compound & space group & case & functional & static dielectric constant \\
\hline
LaLu3N2Se2F2 & Cm & +1% biaxial strain in the (010) plane, other dimensions held & r2SCAN & 15.1 \\